When thermal ALD of nickel on Ni(111) from bis(ethylcyclopentadienyl)nickel(II), then HCOOH (doses: 10 Pa for 2 s then 100 Pa for 10 s, with 5 s purges) is calculated with a mean-field microkinetic model on rev-vdW-DF2 (worse than guessing on published processes) (remark: this model missed its lab check; may miss an oxide, with no Hubbard U; the model has no sink for the precursor's carbon, so any that stays limits growth; self-limited growth, with solid C favoured), the net growth per cycle (GPC) of Ni at 400 °C is 1.7 atoms/nm².

When thermal ALD of Ni2Si on Ni-terminated δ-Ni2Si(100) (axes b < a < c) from Ni(iPr-dad)2, then Si3H8 (doses: 10 Pa for 2 s then 100 Pa for 10 s, with 5 s purges, iPr-dad: 1,4-diisopropyl-1,4-diazabutadiene) is calculated with a mean-field microkinetic model on r²SCAN+rVV10//rev-vdW-DF2 (worse than guessing on published processes) (remark: this model missed its lab check; growth from the precursor alone may be false; the model has no sink for the precursor's carbon, so any that stays limits growth; saturation is unsure, as dense layers rebuild the surface; no growth of Ni2Si, with solid C favoured; that may be false, as this functional puts deposition too far uphill; a gap in growth may be false, as a full layer can jam in the model), the net growth per cycle (GPC) of Ni at 400 °C is 0.033 atoms/nm² and the net growth per cycle (GPC) of Si at 400 °C is 0.066 atoms/nm².